Simulation summary

Task: estimate the RPBE ΔSCF on r²SCAN+rVV10 geometries result for a Mg atom (in C5H5Mg; bonded to 5 C, and to 3 Co of the surface) of reacted MgCp2 (split into C5H5Mg (on Co) and C5H5 (on Co)) on pristine Co(0001) (adsorbed at a surface density of 1.19 × 10¹⁴ per cm²) (remark: its lab check passed, but had no case like this; its calibration, in a metal, may not carry over; other products may be lower).
Answer: Fermi-referenced Mg 2p3/2 XPS binding energy calibrated to a single measured peak 49.86 eV

Q: What does rev-vdW-DF2//r²SCAN+rVV10 give for aniline adsorbed on m-HfO2(-111) with surface hydroxyls present as bridging OH (2.3 nm⁻²) and terminal OH (2.3 nm⁻²) (surface cell area 1.31 nm²) (remark: not checked against measurements)?
A: The molecular adsorption energy, E(surface + molecule) − E(surface) − E(molecule) is -1.47 eV.

Task: estimate the LAK on r²SCAN geometries result for an In atom (bonded to 5 O; 3.47 Å from the defect) at interstitial H (charge -1; as a hydroxyl; nearest metals Zn at 2.4 Å, Zn at 2.4 Å, Ga at 2.6 Å, In at 2.9 Å and In at 3.5 Å) in amorphous InGaZnO4 of low density (5.24 g/cm³) (remark: such values missed their lab check, which had only other elements; a learned potential made the glass; it may ionize in a larger cell; metals trap two of the electrons, and in HSE06 such forms are almost never as stable as charge +1).
Answer: ¹¹⁵In quadrupolar coupling constant C_Q -399 MHz

Task: estimate the harmonic transition-state theory on RPBE//rev-vdW-DF2 result for the elementary step CHCHCHCHCCHC* + O* → CCHCHCHCCHC* + OH* on Rh(111).
Answer: log10 of the site-normalized forward rate constant in s⁻¹ at unit coverages, 200 °C -1.1, log10 of the site-normalized forward rate constant in s⁻¹ at unit coverages, 300 °C 1.5, log10 of the site-normalized forward rate constant in s⁻¹ at unit coverages, 400 °C 3.3 and log10 of the reverse rate constant in s⁻¹ at 300 °C, per site at unit coverages 2.5

Task: estimate the r²SCAN+rVV10 result for Er-doped m-HfO2 (P21/c), 6.25 cat% Er, with 1.56% compensating O vacancies (film constrained in plane to the (111) net of the polar phase, biaxially strained by -2%, own lowest-energy orientation, alloy modeled by one Hf30Er2O63 SQS) (remark: the monoclinic phase is strongly distorted).
Answer: cell volume divided by the number of cation sites 34.28 Å³ and mean biaxial stress (tension positive) -2.2 GPa

Q: What does ωB97M-V/SMD//B3LYP-D4 give for the second transition state in the aqueous cleavage of the Si-O bond of Si(OH)3-OPO(OH)2 (a cluster model of phosphosilicate glass) by OH⁻ (3 further explicit waters, etchant at 1 mol/L, associative path; at this point: Si-O breaks)?
A: The Si–O(leaving group) Wiberg bond index is 0.25, the intrinsic atomic orbital (IAO) charge on the Si center is 1.89 e and the IAO charge on the leaving O is -1.04 e.

Task: estimate the rev-vdW-DF2 on r²SCAN+rVV10 geometries result for one N2 molecule in amorphous Si4O5N2 (at one cell's bottleneck, in a ring of 7 Si, 3 N and 4 O atoms, centred 2.18 Å from the nearest atom of the undisturbed glass, closest contact N to O 2.36 Å) (remark: not checked against measurements; a learned potential made the glass).
Answer: activation energy for permeation, from the gas phase to the top of the easiest path through the glass 2.29 eV and migration energy Em (deepest site to the peak of the lowest-barrier path across the glass) 2.29 eV

Q: What does r²SCAN+rVV10 give for Si2H6 on α-cristobalite SiO2(101) with 2.4 trimethylsiloxy and 2.4 OH groups per nm² (undissociated, 0.61 molecules/nm²) (remark: not checked against measurements; one of several forms of this termination)?
A: The adsorption energy E_ads (negative = exothermic) is -0.38 eV.

Task: estimate the r²SCAN ΔSCF result for a substitutional germanium impurity at the hafnium site (Ge_Hf) in HfSiO4 (hafnium(IV) silicate) in I4_1/amd (charge 0, atom: O with 1 Si at 1.60 Å and 1 Hf at 2.02 Å, 2.7 Å from the defect) (remark: such values missed their lab check).
Answer: ΔEB(O 1s) relative to the perfect crystal -0.77 eV, O 1s initial-state CLS vs. defect-free bulk -0.71 eV and final-state contribution to the O 1s core-level shift relative to the perfect crystal -0.06 eV

Task: estimate the LDA result for AlN:Zn,W (25 and 8.33 cat%, respectively), layered hexagonal structure with the layers fixed flat (no applied stress, one SQS realization with cell contents Al32Zn12W4N48) (remark: the same calculation in HSE06 missed its lab check; an electronic state is unsure; a structure has almost no gap, so the k-mesh may be too coarse).
Answer: calculated band gap (counting any defect levels) 0.0 eV

Task: estimate the HSE06-D3(BJ)//r²SCAN+rVV10 result for the reaction Co(CO)3(NO) → Co(CO)2(NO)* + CO on amorphous Si3N4 with 4.3×10¹⁴ cm⁻² NH2 and 4.3×10¹⁴ cm⁻² NH (surface cell area 1.16 nm²) (remark: not checked against measurements; its edge-sharing tetrahedra may be unusually reactive; its electronic state is in doubt; one patch of a glass that a learned potential made; the slab has a lower form).
Answer: reaction energy to the adsorbed products, relative to the separated reactants -0.21 eV, reaction energy from the separated reactants to the separated products 0.03 eV and gaseous product desorption energy 0.24 eV

Q: What does DD-PBE0 on HSE06 geometries give for interstitial nitrogen adjacent to a substitutional tin impurity (N_i–Sn_Si) in Si (elemental silicon) (charge 0, spin 1/2, about Cs symmetry, nucleus: Si with 1 N at 1.76 Å, 3 Si at 2.32 to 2.65 Å and 1 Sn at 2.63 Å, 2.65 Å from the atom with the most spin) (remark: sensitive to the k-mesh)?
A: The Voronoi atomic spin population ρ is 0.038 electrons.

Q: What does binary-encounter-Bethe (BEB) theory on Hartree-Fock orbitals with an ωB97M-V threshold give for gaseous AuBr (name: gold monobromide) (remark: not checked against measurements; its ionization threshold is unsure; Hartree-Fock's electronic state may differ from DFT's)?
A: The total ionisation cross section σ_ion for 10 eV electrons is 0.110 Å², the total ionisation cross section σ_ion for 12 eV electrons is 0.974 Å², the total ionisation cross section σ_ion for 15 eV electrons is 2.43 Å², the total ionisation cross section σ_ion for 20 eV electrons is 4.93 Å², the total ionisation cross section σ_ion for 30 eV electrons is 7.87 Å² and the total ionisation cross section σ_ion for 50 eV electrons is 9.98 Å².

Task: estimate the r²SCAN+rVV10 result for wurtzite ZnO with 50% Mg on the cation sublattice ((0001) monodomain film, in-plane biaxial strain +2%, a single quasi-random Zn24Mg24O48 configuration) (remark: not checked against measurements).
Answer: stiffness coefficient C11 200 GPa, stiffness coefficient C12 113 GPa, stiffness coefficient C13 107 GPa, stiffness coefficient C33 124 GPa and stiffness coefficient C44 54 GPa

Task: estimate the ωB97M(2)//PBE0-D3(BJ) result for the gas-phase reaction Ta(NtBu)Et3 → Ta(NtBu)HEt2 + C2H4 (remark: not checked against measurements).
Answer: ΔrH(298 K) 120.8 kJ mol⁻¹

Q: What does transition-state theory on PBE0-D3(BJ) on r²SCAN+rVV10 geometries give for one H2 molecule in OSG (SiCOH) with one methyl group per three Si atoms (modeled as Si30C10O55H30) (remark: not checked against measurements; the glass is a bond-switching model; uncertain by an order of magnitude or more; a real film may be far more permeable; in some cells the gas only turns or shifts at the saddle, or the top is approximate, as no saddle converged)?
A: The log10 permeability in mol/(m s Pa) at 25 °C (dilute-gas limit, median of 5 cells) is -16.1, the log10 permeability in mol/(m s Pa) at 200 °C (dilute-gas limit, median of 5 cells) is -14.6 and the log10 permeability in mol/(m s Pa) at 400 °C (dilute-gas limit, median of 5 cells) is -13.9.

Task: estimate the PW6B95-D3(BJ)//ωB97X-D3(BJ) result for the gas-phase AlF3 + Al(CH3)3 ligand-exchange product complex before dissociation into Al(CH3)F2 and Al(CH3)2F (calculated as a singlet) (remark: not checked against measurements).
Answer: ΔH(298 K) relative to separated reactants -229.8 kJ mol⁻¹

Task: estimate the HSE06 result for an N vacancy near the interface of Si2N2O on Si(001) (0.4 Å into the Si from interface 2, at a site bonded to 3 Si, Fermi level at the VBM of Si, against N2 molecules) (remark: one site in one model; the carrier is trapped on other atoms nearby; not checked against measurements).
Answer: ΔEf, charge state +2 1.52 eV

Task: estimate the r²SCAN+rVV10 result for the reaction C5H5* → C5H4* + H* (ligand's decomposition on a metal; following CpH → C5H5* + H) on bare Mo(110) surface (1.12 nm² supercell).
Answer: ZPE correction to the barrier -0.15 eV and zero-point vibrational energy (ZPVE) correction to the reaction energy -0.10 eV

Task: estimate the r²SCAN result for a single vacancy on the (10-12) face of hexagonal close-packed ruthenium (in a larger cell of 128 sites, ideal cut, lowest-energy termination) (remark: this method missed its lab check on pure metals' adatoms; uses lower magnetic states in which it wasn't relaxed; may include the magnetism of the slab's underside).
Answer: Em (∥ [010]) 1.14 eV and barrier height for migration crosswise to [010] 2.32 eV

Q: What does LDA give for Sn-doped rutile TiO2 (1 Sn replacing Ti in 8 formula units) ((110) film coherently strained to MoO2, space group Cm) (remark: not checked against measurements)?
A: The total-energy difference (strained minus stress-free cell) is 200.3 meV per formula unit, the average in-plane stress (tensile positive) is -11.0 GPa, the in-plane misfit strain from the basal lattice constant (tensile positive) is 5.17 % and the in-plane epitaxial strain applied through c (positive for tension) is -6.60 %.

Q: What does r²SCAN give for an O atom (bonded to 1 In, 1 Ga and 1 Zn; 2.72 Å from the defect) at interstitial H (charge -1; as H on metal; nearest metals Zn at 1.6 Å, Zn at 1.7 Å, Ga at 3.1 Å, In at 3.3 Å and In at 3.3 Å) in non-crystalline In–Ga–Zn oxide with [In]:[Ga]:[Zn] = 3:1:2 (remark: not checked against measurements; a learned potential made the glass; usually not the lowest form at this charge; without the cell's charged background, about 0.2 eV higher per unit of positive charge; with the core hole its sign may differ)?
A: The initial-state O 1s binding energy relative to the average for oxygen in the defect-free film is -0.67 eV and the O 1s binding energy shift in the initial-state approximation, relative to the same atom without the defect is -0.27 eV.

Q: What does RPBE ΔSCF on r²SCAN+rVV10 geometries give for an I atom (bonded to Hf, and to Ti of the surface; one of 4 alike) of intact adsorbed HfI4 on bare TiN(100) (coverage 0.86 per nm²) (remark: not checked against measurements)?
A: The I 3d5/2 core-level shift (CLS) from I bound to Hf in gas-phase HfI4 after conversion to the vacuum scale by adding the adsorbate-free surface's work function is -3.37 eV.

Task: estimate the r²SCAN+rVV10 + transition-state theory with a kT/h prefactor result for Si• with Ge, O and Si back bonds near the interface of HfO2/SiO2 on Si0.75Ge0.25(001) coherently strained to Si (0.6 Å into the Si0.75Ge0.25 from interface 1, the upper (001) face of Si0.75Ge0.25 against SiO2, total charge 0, reaction: Si• + HF → Si-F + H) (remark: one path at one site in one model; the released atom ends up bonded, not free; the reactants have a lower arrangement; not checked against measurements).
Answer: decadic logarithm of the forward rate constant in 1/s, corrected for zero-point energy, at 125 °C 2.6 and decadic logarithm of the forward rate constant in 1/s, corrected for zero-point energy, at 400 °C 7.0

Q: What does r²SCAN+rVV10 give for ZrO2 (polar orthorhombic, No. 29) doped with Y and Nb on 6.25% and 6.25% of the cation sites respectively (ε = -2% (biaxial), (001) film, Zr28Y2Nb2O64 SQS supercell, uniform P reversal along the tetragonal-mediated path) (remark: this method missed its lab check; real films switch at far lower fields)?
A: The forward intrinsic coercive field (maximum-slope estimate from the switching path) is 9.8 MV/cm and the intrinsic Ec from the steepest slope of the path (backward) is 9.9 MV/cm.

Task: estimate the PBEsol on HSE06 geometries result for an O vacancy with 2 N in place of 2 O beside it (charge 0; 1.3 Å into the amorphous Al2O3 from the interface; nearest its centre are Al at 1.3 Å, N at 1.3 Å and N at 1.8 Å) in a stack of a-Al2O3/a-InGaZn4O7 stack (remark: atoms' shifts narrowly missed their lab check; one small model of the interface; includes a wider rearrangement of the stack; atoms move off their sites).
Answer: defect-induced Zn 2p BE shift in the initial-state approximation (one atom, 2.8 Å from the defect center) 0.50 eV, initial-state Al 2p core-electron binding energy shift (ΔCEBE) induced by the defect on one atom lying 2.8 Å from its centre, the lower in value of 2 classes at that radius -0.72 eV, initial-state Al 2p BE shift due to the defect for the atom with the higher of 2 distinct values 2.8 Å from its center 0.26 eV, initial-state O 1s core-level shift (CLS) in binding energy due to the defect for a single atom at 2.9 Å from its centre (3rd highest in value of 3 inequivalent sites there) -0.78 eV, defect-induced initial-state O 1s binding-energy shift for one atom 2.9 Å from the defect center (2nd highest value among 3 site types at that distance) -0.13 eV and initial-state O 1s core-electron binding energy shift (ΔCEBE) induced by the defect on one atom lying 2.9 Å from its centre, the highest in value of 3 classes at that radius 0.02 eV

Task: estimate the transition-state theory on rev-vdW-DF2 on r²SCAN+rVV10 geometries result for one H2 molecule in amorphous Al2O3 (remark: not checked against measurements; a learned potential made the glass; uncertain by an order of magnitude or more; a real film may be far more permeable).
Answer: log10 permeability in mol/(m s Pa) at 25 °C (dilute-gas limit, median of 5 cells) -51.4, log10 permeability in mol/(m s Pa) at 200 °C (dilute-gas limit, median of 5 cells) -37.5 and log10 permeability in mol/(m s Pa) at 400 °C (dilute-gas limit, median of 5 cells) -30.5

Q: What does r²SCAN-D4/SMD//B3LYP-D4 give for HF attack on Si(OH)3-CH2CH2SiH3 (a cluster representing SiC or SiCO) in water leading to Si–C cleavage (1 M etchant, 3 more waters treated explicitly, associative channel, distinct from the lowest-lying path found) (remark: this method missed its lab check)?
A: The activation free energy at 25 °C (largest rise from the reactants or any earlier minimum) is 150.1 kJ mol⁻¹.

Q: What does transition-state theory on HSE06-D3(BJ)//r²SCAN+rVV10 give for the reaction Ge2H6(g) + H* → GeH3* + GeH4(g) (exchange with a surface group; the molecule's Ge atom gives one of its own H atoms to the leaving group, and takes the surface's) at a surface Ge atom on H-passivated Ge(110) (1.36 nm² supercell) (remark: not checked against measurements)?
A: The log10 of the reaction rate per free site in s⁻¹ from the gas at 1 Torr and 300 °C is -7.6, the log10 of the reaction rate per free site in s⁻¹ from the gas at 1 Torr and 400 °C is -6.0, the log10 of the reaction rate per free site in s⁻¹ from the gas at 1 Torr and 500 °C is -4.8, the log10[k(300 °C)/s⁻¹], starting from the adsorbed state is -0.1, the log10[k(400 °C)/s⁻¹], starting from the adsorbed state is 1.9 and the log10[k(500 °C)/s⁻¹], starting from the adsorbed state is 3.3.

Task: estimate the PBE0-D3(BJ)//ωB97X-D3(BJ) result for the gas-phase dissociative electron attachment e⁻ + RhCp(C2H4)2 → Rh(C2H4)2 + Cp⁻ (remark: not checked against measurements).
Answer: reaction threshold energy from thermochemistry at 0 K 1.62 eV

Q: What does PBEsol give for rutile TiO2 with 1 Al for Ti and 1 F for O in 8 formula units (lowest arrangement found, (110) film clamped to the lattice of IrO2, space group Cm, the ideal rutile cell's axes a ≤ b, single domain at 0 K and fixed strain) (remark: the same calculation in r2SCAN+rVV10 missed its lab check; the cell is polar, so this may be a frozen ferroelectric's response; undoped rutile TiO2 comes out much too soft)?
A: The lowest eigenvalue of ε(0) is 44.0, the intermediate principal value of the static permittivity tensor is 56.9 and the maximum static dielectric eigenvalue ε_max is 93.0.

Q: What does r²SCAN give for interstitial H (charge -1; with two electrons trapped on metals) in non-crystalline In-Zn oxide of metal composition In:Zn = 5:1 (remark: not checked against measurements; a learned potential made the glass; without the cell's charged background, about 0.2 eV higher per unit of positive charge; with the core hole its sign may differ; most sites may ionize in a larger cell; most sites include a lasting rearrangement of the glass; most sites are probably less stable than at charge +1)?
A: The initial-state O 1s core-electron binding energy shift (ΔCEBE) from the same atoms in the defect-free host, averaged over non-hydroxyl O within 4 Å of the defect, mean of 8 sites sampled is -0.07 eV, the defect-induced change in the average initial-state 1s binding energy of the same non-hydroxyl oxygen atoms within 4 Å of the defect (minimum across 8 sites) is -0.14 eV and the initial-state ΔEB(O 1s) (mean for non-hydroxyl O within 4 Å of the defect, referenced to the same atoms in the defect-free cell, highest of 8 sites) is 0.00 eV.